TlEuMo2O8 [P4/nnc], (100) surface, ending in 2 O over 2 O and TlEuMo2, from the bulk band edges by DFT-HSE06 → E_vac − E_CBM 5.4 eV
tetragonal PdAg2F6 (110) surface [P42/mnm], top layer F, then 2 F, from the bulk band edges by DFT-r2SCAN → E_vac − E_CBM 6.5 eV